Crystal; Space group; Case; Method; Remark; Result
PdPt5; C2/m; fixed CoPt5 cell; DFT-PBEsol; -; "average nearest-neighbor distance 2.721 angstrom; average distance from the Pd site to its 12 nearest neighbors 2.728 angstrom"
Ti3Ru4Sb; R-3m; fixed Sc3Ru4Sb cell; DFT-r2SCAN; -; "average nearest-neighbor distance 2.681 angstrom; average distance from the Ti site to its 8 nearest neighbors 2.756 angstrom"
CdAlNO; Pmc21; on the lattice of ZnAlNO; DFT-HSE06; -; "average nearest-neighbor distance 1.840 angstrom; average distance from the Cd site to its 4 nearest neighbors 2.138 angstrom"
Cd2Pb2SeTe3; Fmm2; fixed Cd2Hg2SeTe3 cell; DFT-HSE06; -; "average nearest-neighbor distance 2.720 angstrom; average distance from the Pb site to its 4 nearest neighbors 2.959 angstrom"
ZrAgGe2; P4/nmm; fixed ZrCuGe2 cell; DFT-r2SCAN; -; "average nearest-neighbor distance 2.696 angstrom; average distance from the Ag site to its 8 nearest neighbors 2.680 angstrom"
Pt2PdFe3; P3m1; -; DFT-r2SCAN; doubtful: two programs disagree under PBEsol; "average nearest-neighbor distance 2.585 angstrom; unit-cell edge length c 12.86 angstrom"
Ti2WCr2Mo; C2/m; fixed Zr2WCr2Mo cell; DFT-r2SCAN; -; "average nearest-neighbor distance 2.734 angstrom; average distance from the Ti site to its 16 nearest neighbors 3.090 angstrom"
Sb3Se3O; P63/m; fixed Bi3Se3O cell; DFT-r2SCAN; -; "average nearest-neighbor distance 2.389 angstrom; first-shell ⟨d⟩ at the Sb site 2.127 angstrom"
Cs2PbHgCl6; Fm-3m; -3.6% uniaxial strain along [111], other dimensions held; DFT-HSE06; -; "average nearest-neighbor distance 2.887 angstrom; shortest Cl–neighbor distance in the first coordination shell 2.644 angstrom; d_max from Cl to its first coordination shell 2.804 angstrom"
LuAu2; Cmmm; fixed UAu2 cell; DFT-PBEsol; -; "average nearest-neighbor distance 2.823 angstrom; average distance from the Lu site to its 14 nearest neighbors 3.105 angstrom"
LiAgB2S4; I-4; +2.25% [110]/[001] shear strain; DFT-HSE06; -; "average nearest-neighbor distance 2.070 angstrom; shortest Li–neighbor distance in the first coordination shell 2.443 angstrom; d_max from Li to its first coordination shell 2.460 angstrom"
YAuOTe; Cmme; fixed YAuOSe cell; DFT-HSE06; -; "average nearest-neighbor distance 2.414 angstrom; average distance from the Te site to its 2 nearest neighbors 2.591 angstrom"
LaTlSeTe; P-6m2; on the lattice of YTlSeTe; DFT-HSE06; -; "average nearest-neighbor distance 3.102 angstrom; average distance from the La site to its 6 nearest neighbors 3.061 angstrom"
Ir2Pt5Ge3Si5; R3m; fixed Co2Pt5Ge3Si5 cell; DFT-PBEsol; -; "average nearest-neighbor distance 2.437 angstrom; first-shell ⟨d⟩ at the Ir site 2.472 angstrom"
ordered TiS0.2Se1.8; P3m1; fixed Hf5SSe9 cell; r2SCAN+D3(BJ); -; "average nearest-neighbor distance 2.584 angstrom; average distance from the Ti site to its 6 nearest neighbors 2.589 angstrom"
Ge4Si7C; P3m1; fixed Sn4Si7C cell; DFT-r2SCAN; -; "average nearest-neighbor distance 2.412 angstrom; first-shell ⟨d⟩ at the Ge site 2.476 angstrom"
Sb3GaPAs3; Cm; fixed In3GaPAs3 cell; DFT-PBEsol; -; "average nearest-neighbor distance 2.540 angstrom; average distance from the Sb site to its 4 nearest neighbors 2.832 angstrom"
NiV2Se6; C2/m; fixed NiNb2Se6 cell; r2SCAN+rVV10; -; "average nearest-neighbor distance 2.415 angstrom; average distance from the V site to its 7 nearest neighbors 2.560 angstrom"
Ag3NO3Se; R3c; +1.5% [1-100] uniaxial strain, lateral dimensions fixed; DFT-r2SCAN; -; "average nearest-neighbor distance 1.868 angstrom; shortest Ag–neighbor distance in the first coordination shell 2.151 angstrom; d_max from Ag to its first coordination shell 2.187 angstrom"
Ga4NP2As; P3m1; fixed Al4NP2As cell; DFT-r2SCAN; -; "average nearest-neighbor distance 2.216 angstrom; first-shell ⟨d⟩ at the Ga site 2.280 angstrom"
Pt6FeCo5; Immm; on the lattice of Mn6FeCo5; DFT-PBEsol; -; "average nearest-neighbor distance 2.414 angstrom; average distance from the Pt site to its 8 nearest neighbors 2.427 angstrom"
AgFeO2; P63/mmc; spins up-up-down-down; DFT-PBEsol; -; average nearest-neighbor distance 1.967 angstrom
Pb2Hf7O16; R-3; +1.8% [1-100]/[0001] shear strain; DFT-HSE06; -; "average nearest-neighbor distance 2.105 angstrom; shortest O–neighbor distance in the first coordination shell 2.022 angstrom; d_max from O to its first coordination shell 2.755 angstrom"
Ta7Ge; Pm-3; fixed V7Ge cell; DFT-r2SCAN; -; "average nearest-neighbor distance 2.437 angstrom; first-shell ⟨d⟩ at the Ta site 2.742 angstrom"
BiAsSe2Te; R-3m; on the lattice of BiSbSe2Te; HSE06+D3; -; "average nearest-neighbor distance 2.822 angstrom; average distance from the As site to its 6 nearest neighbors 2.850 angstrom"
GeP (germanium phosphide); R-3m; fixed SiP cell; r2SCAN+D3(BJ); -; "average nearest-neighbor distance 2.298 angstrom; average distance from the Ge site to its 4 nearest neighbors 2.331 angstrom"
beta-SnSe; Cmcm; +3% biaxial strain in the (001) plane, other dimensions held; r2SCAN+rVV10; -; "average nearest-neighbor distance 2.700 angstrom; shortest Se–neighbor distance in the first coordination shell 2.700 angstrom; d_max from Se to its first coordination shell 3.048 angstrom"
VTe2 (vanadium ditelluride); P63mc; (0001) biaxial strain, ε_∥ = +2.25%, ε_⊥ = 0; rev-vdW-DF2; -; "average nearest-neighbor distance 2.713 angstrom; shortest Te–neighbor distance in the first coordination shell 2.712 angstrom; d_max from Te to its first coordination shell 2.716 angstrom"
Zn3CuS4; P-43m; +3% uniaxial strain along [111], other dimensions held; DFT-r2SCAN; -; "average nearest-neighbor distance 2.314 angstrom; shortest S–neighbor distance in the first coordination shell 2.298 angstrom; d_max from S to its first coordination shell 2.359 angstrom"
RePd6Au2; C2/m; (010) biaxial strain, ε_∥ = +1%, ε_⊥ = 0; DFT-r2SCAN; -; "average nearest-neighbor distance 2.739 angstrom; shortest Pd–neighbor distance in the first coordination shell 2.721 angstrom; d_max from Pd to its first coordination shell 2.988 angstrom"
Ta4ReTe10; Cm; (001) biaxial strain, ε_∥ = +2%, ε_⊥ = 0; r2SCAN+rVV10; -; "average nearest-neighbor distance 2.763 angstrom; shortest Re–neighbor distance in the first coordination shell 2.696 angstrom; d_max from Re to its first coordination shell 2.739 angstrom"
In3AlN3As; Pm; +2.4% biaxial strain in the (100) plane, other dimensions held; DFT-r2SCAN; -; "average nearest-neighbor distance 2.122 angstrom; shortest As–neighbor distance in the first coordination shell 2.421 angstrom; d_max from As to its first coordination shell 2.616 angstrom"